[MS-B86bl] La2Cu3Pd3Al (P1): DOS near E_F (about ±0.4 eV) = 0.495 states/eV per atom
[GGA-PBEsol] ordered Hf0.5Ti2.5N2 (P-1), S(N) (next to 1 Hf and 5 Ti), site fraction 1/12: DOS near E_F (about ±0.4 eV) = 0.597 states/eV per atom
[rev-vdW-DF2] ordered Hf0.5Zr0.5SSe (Cm), two-dimensional structure, 2L (remark: doubtful): electron affinity (EA) = 5.39 eV
[r²SCAN+rVV10] TiV3 (P4/nmm): mean atomic volume = 14.1 Å^3/atom
[SCAN+rVV10] TiTaNi2Al2Si2 (Pmm2) (remark: doubtful: the cell and its end members may not have kept one structure): formation energy referenced to the Pmm2 phases of TiTaNi2Al4 and TiTaNi2Si4 = 34.39 meV/atom
[MACE-MPA-0 (machine-learned potential)] RuRh3Co2 (P3m1) (remark: without LO-TO splitting): highest phonon wavenumber at q = 0 (without LO–TO splitting) = 254 1/cm
[rev-vdW-DF2] Mg5VRh6 (010) (Cmmm), film thickness 6.5 Å (remark: doubtful: it includes the strain energy of another functional's geometry): specific surface energy = 1.64 J/m²
[GGA-PBEsol] ordered InP0.5Sb0.5 (Pm), neutral v(P) (site 2 of 3), supercell of 24 atoms: computed HOMO-LUMO energy gap ΔE_HL = 0.000 eV
[GGA-PBEsol] La5Co2Ge (Fmmm), neutral Ge vacancy, 32-atom cell, from the pure elements: defect formation energy = 2.45 eV
[r²SCAN+rVV10] orthorhombic copper germanate, Ga(Cu), site fraction 1/6 (remark: not the ground state; doubtful: two programs disagree under rVV10): total spin moment m_s of the cell = 4.001 μB, highest spin moment of any atom = 0.639 μB
[GGA-PBEsol] Ca5Pd2 (C2/c), (001) surface, 3.8 Å film: specific surface energy = 0.70 J/m²
[HISS] Zr2CoGe (110) (P2_1/m), film thickness 9.0 Å: DOS near E_F (about ±0.2 eV) = 0.472 states/eV per atom
[SevenNet-0 (machine-learned potential)] Mn5Fe2Ni3 (Cmmm): mean atomic volume = 11.9 Å^3/atom
[r²SCAN] Ti3Ru (Fm-3m): DOS near E_F (about ±0.4 eV) = 0.837 states/eV per atom, spin polarization around the Fermi energy = -0.83 %, highest spin moment of any atom = 1.369 μB
[r²SCAN] ordered TaWS3.5Te0.5 (P1), Sc(Ta) (4-fold site), site fraction 1/4: DOS near E_F (about ±0.4 eV) = 0.416 states/eV per atom
[r²SCAN+SOC] BaSrAgBi (F-43m), (110) surface, 11.5 Å film: VBM depth below vacuum = 2.91 eV